Calculated properties

LDA run on wz-GaN with a cation-site Lu concentration of 50%, cell and ions relaxed to zero stress, one Ga₂₄Lu₂₄N₄₈ SQS cell, single ferroelectric domain (remark: not checked against measurements) finished: elastic constant C11 = 236 GPa, elastic constant C12 = 141 GPa, elastic constant C13 = 128 GPa, elastic constant C33 = 165 GPa, elastic constant C44 = 72 GPa
r²SCAN run on HfSiO₄ in I4₁/amd, no. 141, hydrogen interstitial defect next to a hydrogen interstitial defect (Hᵢ–Hᵢ), charge 0, atom: Hf with 8 O at 2.12 to 2.26 Å and 2 H at 2.22 Å, 2.2 Å from the defect finished: Bader charge of Hf (ground state) = 2.73 e, change in the Bader charge of Hf (from the perfect crystal) = -0.01 e
RPBE ΔSCF on r2SCAN+rVV10 geometries run on gaseous triethylantimony (SbEt3), Sb atom (bonded to 3 C), one molecule in free space (remark: its lab check passed, but lacked some of these elements; its calibration, in a metal, may not carry over) finished: core-level Sb 3d5/2 binding energy (from the vacuum level, calibrated to one measured line) = 533.90 eV
HISS run on regular O atom (as a self-trapping site) near the interface of amorphous HfO2 on amorphous In3GaZn2O8, at a depth of 5.3 Å in amorphous HfO₂ from interface 2, 2-fold coordinated by Hf (remark: one site in one model; shallow levels aren't counted; the carrier is trapped on other atoms nearby) finished: stable charge with the Fermi level at the VBM of amorphous In3GaZn2O8 = 1 e, stable charge with the Fermi level at the CBM of amorphous In3GaZn2O8 = 0.00 e
r²SCAN run on amorphous Ga-Zn oxide (Ga:Zn = 5:1), O atom (bonded to 4 Ga; 3.31 Å from the defect) at an O vacancy (charge 0; the missing O was bonded to 2 Ga and 2 Zn; nearest metals Ga at 1.5 Å, Ga at 1.7 Å, Zn at 2.5 Å, Zn at 2.6 Å and Ga at 3.3 Å) (remark: such values missed their lab check; a learned potential made the glass) finished: quadrupole coupling C_Q of ¹⁷O = -2.84 MHz, field-gradient asymmetry η = 0.81
r²SCAN run on InGaZnO₄ (amorphous, low density, 5.24 g/cm³), Zn atom (bonded to 4 O at 1.94 to 2.02 Å), non-defective cell, melt-quench realization 2 (remark: such values missed their lab check; a learned potential made the glass) finished: quadrupole coupling C_Q of ⁶⁷Zn = 53.7 MHz, field-gradient asymmetry η = 0.12
a collision-limit estimate on ωB97M(2)//PBE0-D3(BJ) run on gas-phase reaction Zn(allyl)Cl → ZnCl + allyl (remark: not checked against measurements) finished: log10 of an upper bound on the high-pressure rate constant in s⁻¹ (200 °C) = -9.8, log10 of an upper bound on the high-pressure rate constant in s⁻¹ (300 °C) = -5.0, log10 of an upper bound on the high-pressure rate constant in s⁻¹ (400 °C) = -1.6
r²SCAN run on amorphous oxide with a metal composition of In:Ga:Zn = 1:1:4, Zn atom (bonded to 4 O; 2.90 Å from the defect) at interstitial H (charge -1; as H on metal; nearest metals Zn at 1.6 Å, Zn at 1.9 Å, Zn at 2.6 Å, Zn at 2.8 Å and Zn at 2.9 Å) (remark: not checked against measurements; a learned potential made the glass; usually not the lowest form at this charge; includes a lasting rearrangement of the glass; without the cell's charged background, about 0.2 eV higher per unit of positive charge; with the core hole its sign may differ) finished: initial-state Zn 1s binding-energy shift (relative to its element's mean in the defect-free film) = -0.26 eV, initial-state Zn 1s binding-energy shift (relative to the same atom without the defect) = -0.09 eV
LAK + Boltzmann transport with a constant mean free path run on LaCu₂Ge₂ in I4/mmm, no. 139, cell and coordinates from the r²SCAN meta-GGA (remark: the same calculation in r2SCAN missed its lab check) finished: apparent carrier density from the size of the mean Hall coefficient at 295 K = 1.73 ×10²² cm⁻³, Hall mobility at 295 K per nm of mean free path = 2.29 cm²/(V s)
r2SCAN-D4//ωB97X-D3(BJ) run on gas-phase dissociative ionization e⁻ + AlMe2(OPh) → AlMe(OPh)⁺ (rearranged) + CH3 + 2 e⁻ (remark: not checked against measurements) finished: thermochemical threshold energy at 0 K = 9.63 eV
a mean-field microkinetic model on r2SCAN+rVV10//rev-vdW-DF2 (worse than guessing on published processes) run on thermal ALD of Al3Ti on Al-terminated Al3Ti(110) from Ti(CH3)Cl3, then AlH(CH3)2, doses: 10 Pa for 2 s then 100 Pa for 10 s, with 5 s purges (remark: this model missed its lab check; the model has no sink for the precursor's carbon, so any that stays limits growth; saturation is unsure, as dense layers rebuild the surface; the cycles deposit an excess of the co-reactant's metal, off the film's composition, with solid C favoured; the co-reactant alone keeps depositing its own metal) finished: net Al growth per cycle (200 °C) = 250 atoms/nm², net Ti growth per cycle (200 °C) = 4.8 atoms/nm²
r²SCAN run on Ir in Fm3̄m, no. 225, [111] tensile test under a steady hydrostatic tensile preload of 2 GPa, otherwise free to deform, stress and strain zeroed after preloading (remark: past the first instability in r2SCAN) finished: shortest Ir-Ir distance (among the unstrained crystal's neighbours, at the highest stress) = 2.65 Å, longest Ir-Ir distance (among the unstrained crystal's neighbours, at the highest stress) = 3.03 Å